First-principles data

When CdCuO2 [P4/mmm] is calculated with rev-vdW-DF2, the ΔE$_{f}$ is -0.84 eV/atom.